First-principles data

An O atom (in C12H28HfO4; bonded to C and Hf, and to Si of the surface) of reacted Hf(OiPr)4 (split into C9H21HfO3 (on O) and C3H7O (on Si)) on amorphous SiO2 with 4.1 OH groups/nm² (0.34 nm⁻² coverage) was studied in HSE06 ΔSCF on r2SCAN+rVV10 geometries (remark: its lab check passed, but had no case like this; one small patch, and a learned potential made the glass; the surface is metastable, as it has a lower form; other products may be lower), where its BE(O 1s) relative to E_vac of the surface prior to adsorption (single-line experimental calibration) equals 538.07 eV and its XPS chemical shift of O 1s from the substrate component equals -0.10 eV.

Within DFT (r2SCAN), an O vacancy with added NH near the interface of amorphous HfO2 on amorphous In2O3 (0.0 Å into the amorphous HfO2 from interface 1) (remark: one site in one model; a lower state of another sort isn't counted; a lower structure may be missing; the passivant doesn't stay bonded at the defect; the defect moves or rebonds away from this site; its depth differs with its charge; not checked against measurements) is found to have a reaction energy of passivation referenced to N2 and H2 molecules (exothermic < 0), Fermi level at amorphous In2O3 mid-gap of 0.18 eV and an E_pass for NH3 passivation with H2 evolution, negative if exothermic, EF = midgap of amorphous In2O3 of 1.17 eV.

Si3Ge (space group P-4m2) with 12.5% of the Ge atoms replaced by Tl (1.5×10²¹ cm⁻³) (ordered alloy, neutral dopants in a periodic supercell, undoped r2SCAN lattice parameters, without SOC) was studied in TASK on r2SCAN geometries (remark: the same calculation in HSE06 missed its lab check), where its hole optical effective mass along c from the rigid bands of the pristine host at equal carrier density equals 0.344 m_0 and its rigid-band basal-plane (⊥ c) hole optical mass of the dopant-free host at the same carrier concentration equals 0.343 m_0.

Within LAK on r2SCAN geometries, an O atom (bonded to 2 In and 2 Ga at 1.96 to 2.26 Å) in amorphous In-Ga oxide (In:Ga = 1:2) (defect-free, quenched sample 3) (remark: such values missed their lab check; a learned potential made the glass) is found to have an oxygen-17 quadrupolar coupling C_Q of 3.72 MHz.

Sn replacing Ba in rhombohedral barium titanate was studied in DFT (r2SCAN), where its r_min(Sn–O), charge state q = +2 equals 2.04 Å and its Sn off-site displacement, q = +2 equals 0.87 Å.

An In atom (neighbours O at 2.09, 2.15, 2.18, 2.20, 2.25 and 2.26 Å; nearest metal Ga at 2.79 Å; 4.91 Å from the defect) at an O vacancy with one H 2.4 Å away (charge 0; as H on metal; the missing O was bonded to 2 In and 1 Zn; the metals nearest to the vacant site are In at 1.9 Å, In at 2.3 Å, Zn at 2.4 Å, In at 3.2 Å and Zn at 3.3 Å) in low-density amorphous structure of InGaZnO4 at 5.53 grams per cubic centimetre was studied in DFT (r2SCAN) (remark: not checked against measurements; a learned potential made the glass; this method's Ga and In couplings were 30 to 70% too small in two measured radicals; the isotropic part lacks core polarization; this form is never the stable one in HSE06), where its Fermi contact term for ¹¹⁵In equals 78.4 MHz, its principal value of A(¹¹⁵In) with the smallest magnitude equals 77.2 MHz, its ¹¹⁵In HFCC (intermediate-magnitude principal component) equals 78.0 MHz and its largest-magnitude principal value of the ¹¹⁵In hyperfine tensor equals 80.0 MHz.

Within DFT (r2SCAN), interstitial H in amorphous In-Ga-Sn oxide (In:Ga:Sn = 4:1:1) (18 sampled sites that can trap electrons, Fermi level at the conduction band minimum) (remark: a learned potential made the glass; not checked against measurements) is found to have a fraction of sites with stable charge state +1 of 100 %.

Within ωB97M-V//ωB97X-D3(BJ), the gas-phase protolysis Sc(MeCp)3 + CH3OH → Sc(CH3O)(MeCp)2 + MeCpH (MeCpH: 1-methylcyclopentadiene) (remark: this method missed its lab check on activation energies) is found to have a 298 K activation enthalpy for the singlet channel measured from the separated-reactant asymptote of -31.5 kJ/mol.

Within binary-encounter-Bethe (BEB) theory on Hartree-Fock orbitals with an ωB97M-V threshold, gaseous Ni(allyl)2 (name: bis(allyl)nickel) (remark: not checked against measurements) is found to have an electron-impact ionisation rate coefficient for Maxwellian electrons at kT = 2 eV of 7.8e-16 m³/s and an electron-impact ionisation rate coefficient for Maxwellian electrons at kT = 3 eV of 4.7e-15 m³/s.

gaseous Co(acac)(CO) (name: (acetylacetonato)(carbonyl)cobalt) was studied in binary-encounter-Bethe (BEB) theory on Hartree-Fock orbitals with an ωB97M-V threshold (remark: not checked against measurements), where its total ionisation cross section σ_ion for 50 eV electrons equals 16.4 Å², its total ionisation cross section σ_ion for 70 eV electrons equals 18.4 Å², its total ionisation cross section σ_ion for 100 eV electrons equals 18.9 Å², its total ionisation cross section σ_ion for 200 eV electrons equals 16.3 Å², its total ionisation cross section σ_ion for 500 eV electrons equals 10.4 Å² and its total ionisation cross section σ_ion for 1000 eV electrons equals 6.52 Å².

A C atom (in C4F3; bonded to F and C, and to Al of the surface) of reacted hexafluorobutadiene (split into 3 × F (on Al) and C4F3 (on Al and N)) on bare AlN(10-10) (coverage 1.08 per nm²) was studied in PBEsol ΔSCF on r2SCAN+rVV10 geometries (remark: its lab check passed, but had no case like this; other products may be lower), where its BE(C 1s) relative to E_vac of the surface prior to adsorption (single-line experimental calibration) equals 290.40 eV.

SiH3N(CH3)2(ads) → N(CH3)2(ads) + SiH3(ads) on NiSi(010) (Ni–Si termination, axis order b < a < c) was studied in harmonic transition-state theory on r2SCAN+rVV10//rev-vdW-DF2 (remark: the same calculation in rev-vdW-DF2 missed its lab check on barriers; a pose with a barely broken bond is lower), where its log10(k_rev/s⁻¹) at 300 °C, per site at unit coverages equals 8.4.

A substitutional Sc dopant in cubic diamond (carbon) (charge 0, spin 1/2, about Cs symmetry, nucleus: C with 4 C at 1.52 to 1.55 Å, 2.25 Å from the atom with the most spin, mean of 2 alike) was studied in r2SCAN on HSE06 geometries, where its atomic spin population (Voronoi partitioning) equals 0.022 electrons.

Y replacing Hf next to C replacing O in ordered Hf0.5Zr0.5O2 [Pc] (polar orthorhombic phase, Hf and Zr in alternate (001) planes, charge 0, spin 1/2, on the O site with 2 Hf and 2 Zr at a mean 2.19 Å, about C1 symmetry, nucleus: Zr with 7 O at 1.99 to 2.28 Å, 4.54 Å from the atom with the most spin) was studied in r2SCAN on HSE06 geometries (remark: this charge is never the stable one), where its atomic spin population (Voronoi partitioning) equals 0.005 electrons.

Within hybrid DFT (HSE06), a vacancy on the N sublattice next to O replacing N in gallium nitride (charge +1, spin 1/2, about Cs symmetry, nucleus: N with 4 Ga at 1.94 to 1.95 Å, 3.73 Å from the atom with the most spin, mean of 2 alike) is found to have a ¹⁴N isotropic hyperfine coupling constant of 13.1 MHz, a dipolar hyperfine coupling T of ¹⁴N (A∥ = A_iso + 2T) of 1.44 MHz, a quadrupolar coupling constant CQ for nitrogen-14 of 0.38 MHz, an EFG asymmetry parameter η of 0.53, an atomic spin population (Voronoi partitioning) of 0.032 electrons and a net s-electron spin within the atom's projector augmented-wave sphere of 0.004 electrons.

The ligand transfer F* + SiFCl3 → Cl* + SiF2Cl2, which hands Cl to a top La atom (originally bonded to 9 F) on LaF3 (0001) (simulation cell with a 1.33 nm² cross-section parallel to the surface) was studied in HSE06-D3(BJ)//r2SCAN+rVV10 (remark: not checked against measurements), where its most strongly bound state energy found, relative to the isolated reactants equals -1.50 eV.